DFT results

rock salt calcium sulfide was studied in DFT-PBEsol, where its calculated Eg equals 2.19 eV. In experiments on it, the band gap is 4.4 eV.